| Compound | Symmetry | Case | Theory | Remark | Result | observed |
|---|---|---|---|---|---|---|
| CoGaGe2 | Cmcm | - | HSE06 | - | theoretical band gap 0.00 eV | - |
| As7In8N | F-43m | - | r2SCAN+rVV10 | - | volume 26.2 Å³ per atom | - |
| In2O9Sc4 | P-3c1 | (01-12) surface plane | the study of adsorption in HSE06+D4 (starting from r2SCAN's structures) | - | adsorption energy of F by HSE06+D4 1.08 eV | - |
| SnSiSe2 | Pmc21 | - | optB86b-vdW | - | magnetic moment 0.00 μB per atom | - |
| tetragonal double perovskite GaO6SbSr2 | - | (1 0 3) surface plane | r2SCAN+rVV10 | may be polar | surface energy 1.62 J/m² | - |
| InPt | C2/m | - | RPBE | - | adsorption energy of H by RPBE -0.24 eV | - |
| Mg2SiSe4 | Pnma | - | DD-r2SCANH with spin-orbit coupling | - | excess of the least direct gap over the band gap by DD-r2SCANH 0.00 eV | - |
| mercuric fluoride (HgF2) | Fm-3m | - | r2SCAN+rVV10 | - | density 9.40 g/cm³; energy above competing phases 7 meV/atom; cohesive energy 2.46 eV/atom | cohesive energy 2.25 eV per atom (heats of formation) |
| Nb3Tc | P4/mmm | (1 1 3) surface plane | r²SCAN | - | work function 3.72 eV | - |
| Ni2O5Zn | C2/m | (2 0 -1) surface plane | r²SCAN | - | adsorption energy of OH by r2SCAN 1.25 eV; adsorption energy of OOH by r2SCAN 5.22 eV; adsorption energy of OH less that of OOH by r2SCAN -3.962 eV | - |
| AlAsCdSe | R3m | - | r2SCAN+rVV10 | - | formation energy -0.43 eV per atom | - |
| Bi7O18Ta3 | P1 | Al_i center | r2SCAN, against HSE06's band edges | - | defect's deepest level, from the nearer band edge 0.75 eV | - |